Simulation summary

Calculations on a C atom (bonded to 1 H at 1.10 Å and 3 Si at 1.92 to 2.15 Å; 2.2 Å from the defect's centre; 0.9 Å into the amorphous SiO2 from the interface at the Si face (0001) of 4H-SiC) at an O vacancy (charge +2; 2.0 Å into the amorphous SiO2 from the interface at the Si face (0001) of 4H-SiC) in a stack of N-incorporated SiO2 on the polar surfaces of 4H-SiC with HSE06 hybrid DFT (remark: one small model of the interface; atoms move off their sites) yield a ground-state IAO charge of C of -0.90 e.